First-principles data

| formula | method | remark | result |
|---|---|---|---|
| tetragonal CuGaSe2(101) covered by orthorhombic Cs2S3(110) | r2SCAN+rVV10 with HSE06 band edges | - | VBM of Cs2S3 relative to CuGaSe2 0.404 eV; CBM of Cs2S3 relative to CuGaSe2 1.46 eV |
| orthorhombic La2TiO5(001) covered by rock-salt NaI(110) | r2SCAN+rVV10 with HSE06 band edges | - | VBM of NaI relative to La2TiO5 0.703 eV; CBM of NaI relative to La2TiO5 0.0764 eV |
| Mg on a Ge(100) substrate | r²SCAN | - | interface energy per unit area 0.160 J/m² |
| Ca in Cu at 650 K | r²SCAN | - | grain-boundary segregation free energy ΔG_seg -1.33 eV; minimum segregation energy -1.51 eV; lattice volume expansion per solute atom 14.2 Å^3 |
| P42/ncm AuBr(001) on Fm-3m NaF(100) | r2SCAN+rVV10 with HSE06 band edges | - | VBM of AuBr relative to NaF 2.81 eV; CBM of AuBr relative to NaF -3.52 eV |
| orthorhombic Ag2O3(010) on hexagonal WSe2(0001) | r2SCAN+rVV10 | - | work of separation W_sep 0.579 J/m²; smallest cross-interface atomic separation 1.69 Å; interfacial dipole 1.54 eV |
| Pt2Ge on a BeTe(110) substrate | r2SCAN with HSE06 band edges | this method failed a lab check: a barrier's change between two contacts on one III–V crystal; this method failed a lab check: a barrier's change between two nitrides or other such compounds on Si or Ge | Schottky barrier to the conduction band 1.75 eV; Schottky barrier to the valence band 0.659 eV |
| tetragonal Ta5Si3(101) on cubic ScAl3(111) | r2SCAN+rVV10 | - | work of separation W_sep 3.09 J/m²; smallest cross-interface atomic separation 2.62 Å; V_CPD -0.124 eV |
| cubic MgRh2O4(111) covered by orthorhombic TcP3(100) | r2SCAN+rVV10 with HSE06 band edges | - | VBM of TcP3 relative to MgRh2O4 0.501 eV; CBM of TcP3 relative to MgRh2O4 -1.67 eV |
| cubic LiBr(100) on cubic InP(100) | r2SCAN+rVV10 | - | work of separation W_sep 0.328 J/m²; smallest cross-interface atomic separation 2.60 Å; interfacial dipole -0.0332 eV |
| monoclinic BiO2(11-1) covered by monoclinic ZrO2(11-1) | r2SCAN+rVV10 with HSE06 band edges | - | VBM of ZrO2 relative to BiO2 -0.108 eV; CBM of ZrO2 relative to BiO2 2.78 eV |
| P63/mmc Sc2O2S(0001) on R-3c Al2O3(0001) | r2SCAN+rVV10 with HSE06 band edges | - | VBM of Sc2O2S relative to Al2O3 0.875 eV; CBM of Sc2O2S relative to Al2O3 -4.08 eV |
| cubic NaBr(110) on half-Heusler LiAlGe(110) | r2SCAN+rVV10 | - | work of separation W_sep 0.638 J/m²; smallest cross-interface atomic separation 2.54 Å; interfacial dipole -1.04 eV |
| cubic BaNbO3(100) on TiSi2(010) (Fddd) | r2SCAN+rVV10 | - | work of separation W_sep 1.80 J/m²; smallest cross-interface atomic separation 1.74 Å; V_CPD -1.90 eV |
| orthorhombic Ba5Sb4(100) on cubic Ge(100) | r2SCAN+rVV10 | - | work of separation W_sep 1.52 J/m²; smallest cross-interface atomic separation 2.60 Å; interfacial dipole -0.398 eV |
| I-42d SiO2(101) on Fd-3m C(111) | r2SCAN+rVV10 with HSE06 band edges | - | VBM of SiO2 relative to C -3.18 eV; CBM of SiO2 relative to C -0.653 eV |
| Pn-3m Cu2O(110) on I41/amd Mg2NF(001) | r2SCAN+rVV10 with HSE06 band edges | - | VBM of Cu2O relative to Mg2NF 0.736 eV; CBM of Cu2O relative to Mg2NF -0.985 eV |
| hexagonal NbB2(0001) on cubic SrTiO3(100) | r2SCAN+rVV10 | this method failed a lab check: work of separation | work of separation W_sep 2.95 J/m² |
| Im-3 IrP3(110) on Pnma Sb2S3(100) | r2SCAN+rVV10 | - | work of separation W_sep 0.868 J/m²; smallest cross-interface atomic separation 2.10 Å; interfacial dipole -0.0633 eV |
| monoclinic TaSb2(10-1) on cubic NiAl(110) | r2SCAN+rVV10 | - | work of separation W_sep 1.44 J/m²; smallest cross-interface atomic separation 2.45 Å; V_CPD 0.00325 eV |
| rhombohedral CaPdF6(01-12) on orthorhombic Si2N2O(010), fit 2 | r2SCAN+rVV10 | - | work of separation W_sep 1.86 J/m²; smallest cross-interface atomic separation 1.58 Å; interfacial dipole 1.39 eV |
| two-layer BiS2 | r2SCAN+rVV10 | this method failed a lab check: normal stiffness | normal stiffness 59.0 GPa/nm |
| P4/nmm ZrSiS(001) on I-42d ZnSnP2(100) | r2SCAN+rVV10 with HSE06 band edges | this method failed a lab check: a barrier's change between two metals on one substrate | Schottky barrier to the conduction band 0.480 eV; Schottky barrier to the valence band 1.24 eV |
| Hg0.0625Zn0.1875Mg0.75S0.5625Se0.4375/Cd0.5Mg0.5Se on InP(001) | HSE06+SOC | - | CBM of Cd0.5Mg0.5Se relative to Hg0.0625Zn0.1875Mg0.75S0.5625Se0.4375 -0.423 eV; VBM of Hg0.0625Zn0.1875Mg0.75S0.5625Se0.4375 relative to Cd0.5Mg0.5Se -0.326 eV; theoretical band gap of Hg0.0625Zn0.1875Mg0.75S0.5625Se0.4375 3.08 eV; theoretical band gap of Cd0.5Mg0.5Se 2.33 eV |